Calculated properties

Ti(CH2)(CH3)Cp2 adsorbed on Si-terminated C49-TiSi2(021) (axes a < c < b) by RPBE//rev-vdW-DF2 (remark: the same calculation in rev-vdW-DF2 missed its lab check) -> ΔE<sub>f</sub> (vs. Ti(s), CH<sub>4</sub>(g), H<sub>2</sub>(g)) 13.45 eV
SiCl2I adsorbed on Si-terminated CoSi2(111) by RPBE//rev-vdW-DF2 (remark: the same calculation in rev-vdW-DF2 missed its lab check) -> formation energy (gas-phase reference states: HCl, SiH<sub>4</sub>, HI, H<sub>2</sub>) -2.21 eV